Computed values

Compound & Space group & System & Theory & Result \\
\hline
Ge$_2$As$_2$Se$_5$ & P$\bar{3}$m1 & gap: HSE06, wavelength: 589, thickness: 500 & r2SCAN with spin-orbit coupling, by independent particles and with the shift to HSE06's gap & polarization anisotropy of the absorption onset with spin-orbit coupling 0.10 eV; α at 589 nm with spin–orbit interaction 102.96 per μm; maximum theoretical photovoltaic efficiency of a 500 nm thick absorber layer including spin-orbit coupling 20.9 %; high-frequency dielectric constant in the independent-particle approximation with spin-orbit coupling 38.59 \\
AgTe & Pnma & gap: HSE06, wavelength: 589, thickness: 30 & r2SCAN with spin-orbit coupling, by independent particles and with the shift to HSE06's gap & polarization anisotropy of the absorption onset with spin-orbit coupling 0.34 eV; α at 589 nm with spin–orbit interaction 64.79 per μm; maximum theoretical photovoltaic efficiency of a 30 nm thick absorber layer including spin-orbit coupling 16.2 %; high-frequency dielectric constant in the independent-particle approximation with spin-orbit coupling 18.60 \\
monoclinic Ag2Mo2O7 & P21/c & gap: HSE06, wavelength: 589, thickness: 500 & r2SCAN with spin-orbit coupling, by independent particles and with the shift to HSE06's gap & polarization anisotropy of the absorption onset with spin-orbit coupling 0.04 eV; α at 589 nm with spin–orbit interaction 0.00 per μm; maximum theoretical photovoltaic efficiency of a 500 nm thick absorber layer including spin-orbit coupling 2.8 %; high-frequency dielectric constant in the independent-particle approximation with spin-orbit coupling 5.52; V$_d$ (with SOC) 11.6 \\
ScTeCl & Pmmn & gap: HSE06, wavelength: 589, thickness: 500 & r2SCAN with spin-orbit coupling, by independent particles and with the shift to HSE06's gap & polarization anisotropy of the absorption onset with spin-orbit coupling 0.77 eV; maximum theoretical photovoltaic efficiency of a 500 nm thick absorber layer including spin-orbit coupling 19.7 %; high-frequency dielectric constant in the independent-particle approximation with spin-orbit coupling 6.99 \\
RbKBr$_6$ & P2/m & gap: HSE06, wavelength: 589, thickness: 500 & r2SCAN with spin-orbit coupling, by independent particles and with the shift to HSE06's gap & polarization anisotropy of the absorption onset with spin-orbit coupling 0.56 eV; α at 589 nm with spin–orbit interaction 0.00 per μm; maximum theoretical photovoltaic efficiency of a 500 nm thick absorber layer including spin-orbit coupling 1.7 %; high-frequency dielectric constant in the independent-particle approximation with spin-orbit coupling 3.90; V$_d$ (with SOC) 8.7 \\